Computed values

CsBa2AsBr2 (P-6m2) / r2SCAN / lowest ω<sub>opt</sub>(Γ) (< 0 if imaginary): 32.78 cm⁻¹ / average high-frequency dielectric constant: 4.373
CdHgSe<sub>2</sub> (R3m) / LDA / average volume per atom: 27.9 A^3/atom
Li<sub>2</sub>TiWO<sub>6</sub> (R3) / HSEsol / calculated lowest direct bandgap: 5.003 eV
FePS3 (C2/m), +1.2% biaxial strain in the (001) plane / rev-vdW-DF2 (remark: not the ground state) / longest S–neighbour distance in the first coordination sphere: 2.074 Å / ε<sub>⊥</sub> (normal to the (001) plane): -0.560 %